compound & case & theory & vibrational zero-point energy [eV] \\
\hline
gaseous Zn(CH2Ph)Cl & name: (benzyl)chlorozinc & ωB97X-D3(BJ) & 3.275 \\